Computed values

At the mBJ level, AcCd2BiO6 [R3] (-3.6% biaxial strain in the (0001) plane, other dimensions held) shows a hole eff. mass (directional harmonic avg.) of 2.822 m_e.
According to r²SCAN+D3(BJ), SiCl4 [I-43m] has an average volume per atom of 32.9 Å³/atom.